Calculated properties

Within r2SCAN, TaNb3V8 (P3m1) is found to have an average volume per atom of 15.0 A^3/atom.
Ba3CdO6Ru (R-3c, no. 167) was studied in r2SCAN, where its density of states effective mass for electrons equals 2.0 m_0, its 300 K effective density of conduction-band states NC equals 6.9e+19 per cm³, its separation between the lowest conduction band and the next one of the same spin equals 0.22 eV, its separation between the spin-up and spin-down conduction band minima equals 1.49 eV, its hole effective mass equals 6.0 m_0 and its hole DOS mass mdh equals 5.5 m_0.
alumina (C2/c, no. 15) was studied in r²SCAN shifted to the HSE06 gap, where its photon energy at which the direct absorption coefficient reaches 1 μm⁻¹ equals 6.76 eV, its calculated energy difference ΔE (absorption onset minus band gap) equals 0.45 eV, its photon energy at which the direct absorption coefficient reaches 10 μm⁻¹ equals 8.28 eV, its direct absorption coefficient at 589 nm equals 0.00 per μm and its ideal solar cell efficiency η (thickness L = 0.5 μm, direct absorption) equals 0.0 %.
BaCsF6In (Imma, no. 74) was studied in r2SCAN, where its nearest-neighbour bond length d(In–F) equals 2.05 angstrom, its nearest-neighbour bond length d(Ba–F) equals 2.52 angstrom and its nearest-neighbour bond length d(Cs–F) equals 3.03 angstrom.